Relaxed structures from a DFT study of the aqueous cleavage of the Si-C bond of SiF3-CH3 (a cluster model of a low-k organosilicate) by water; 1 further explicit water

They can include metastable forms and fragments. Learned potentials proposed many of the starting structures.

The products' complex (1 C, 3 F, 7 H, 2 O and 1 Si atoms, singlet), relaxed in B3LYP-D4 in a continuum of water:
14
pbc="F F F"
F -0.263 0.645 -2.039
Si -0.253 1.798 -0.944
F -0.807 3.107 -1.656
F 1.277 2.105 -0.641
C 1.62 -1.252 0.183
O -1.774 -0.814 1.305
O -1.103 1.477 0.347
H 2.128 -2.107 0.652
H 1.338 -0.525 0.959
H 0.717 -1.603 -0.338
H -1.172 -1.519 1.014
H -2.653 -1.092 0.999
H 2.296 -0.774 -0.541
H -1.351 0.555 0.699

An intermediate (1 C, 3 F, 7 H, 2 O and 1 Si atoms, singlet), relaxed in B3LYP-D4 in a continuum of water:
14
pbc="F F F"
F -0.747 1.178 2.231
Si 0.317 0.911 1.027
F 1.439 -0.214 1.379
F 1.289 2.179 1.506
C 0.014 1.421 -0.721
O -0.141 -2.34 -1.206
O -0.913 -0.66 0.675
H 0.071 0.564 -1.408
H -1.002 1.841 -0.803
H 0.733 2.189 -1.041
H 0.738 -2.711 -1.024
H -0.035 -1.858 -2.043
H -1.154 -1.185 1.456
H -0.61 -1.313 -0.029

An intermediate (1 C, 3 F, 7 H, 2 O and 1 Si atoms, singlet), relaxed in B3LYP-D4 in a continuum of water:
14
pbc="F F F"
F -0.371 1.432 1.154
Si -0.627 -0.104 0.639
F -2.153 -0.146 1.378
F 1.044 0.103 -0.247
C 0.15 -1.494 1.595
O -1.235 -0.263 -0.902
O 1.307 1.471 -2.173
H 0.543 -2.258 0.906
H -0.563 -1.971 2.282
H 1.003 -1.118 2.182
H 0.485 1.446 -2.7
H -2.2 -0.351 -0.931
H 1.445 2.401 -1.907
H 1.172 0.85 -1.277
